First-principles data

We ran DFT-r2SCAN on RuScSbO6 (P42nm) and found that its mean on site force constant (Sc) is 245 N/m, its mean on site force constant (Ru) is 503 N/m, its mean on site force constant (Sb) is 504 N/m and its mean on site force constant (O) is 232 N/m.